Within r2SCAN+U, for one domain at 0 K, CaFeLaO₆Sb [P1] is found to have a magnitude of the longitudinal piezoelectric coefficient d33 along c of 0.5 pC/N.

Within r2SCAN, for one domain at 0 K, chalcopyrite As₂BeSn is found to have a magnitude of the longitudinal piezoelectric coefficient d33 along c of 0.0 pC/N.

Within r2SCAN, for one domain at 0 K, ScGaO3 [P63cm] is found to have a magnitude of the longitudinal piezoelectric coefficient d33 along c of 2.5 pC/N.

Within r2SCAN, for one domain at 0 K, Sc₂Zr₅O₁₃ (scandium zirconium oxide) [R3] is found to have a magnitude of the longitudinal piezoelectric coefficient d33 along c of 9.8 pC/N.

Within r2SCAN+U, for one domain at 0 K, FeNi₂O₆Sb [R3] is found to have a magnitude of the longitudinal piezoelectric coefficient d33 along c of 0.4 pC/N.

In₂AlN₃ (indium aluminum nitride) [P6₃mc] was studied in r2SCAN, for one domain at 0 K, where its magnitude of the longitudinal piezoelectric coefficient d33 along c equals 5.0 pC/N.

Within r2SCAN, for one domain at 0 K, Ag₂MnS₄Si [I-4] is found to have a magnitude of the longitudinal piezoelectric coefficient d33 along c of 0.0 pC/N.

Within r2SCAN+U, for one domain at 0 K, betaII-lithium zinc orthosilicate is found to have a magnitude of the longitudinal piezoelectric coefficient d33 along c of 6.6 pC/N.

GaMg₂O₆Sb [R3] was studied in r2SCAN, for one domain at 0 K, where its magnitude of the longitudinal piezoelectric coefficient d33 along c equals 1.8 pC/N.

Within r2SCAN, for one domain at 0 K, Mg₂Cd₃Se₅ (magnesium cadmium selenide) [Cmc2₁] is found to have a magnitude of the longitudinal piezoelectric coefficient d33 along c of 7.2 pC/N.

Within r2SCAN, for one domain at 0 K, zinc-blende ZnS [F-43m] is found to have a magnitude of the longitudinal piezoelectric coefficient d33 along c of 0.0 pC/N.

Within r2SCAN, for one domain at 0 K, Cd3BeSe4 [P-43m] is found to have a magnitude of the longitudinal piezoelectric coefficient d33 along c of 0.0 pC/N.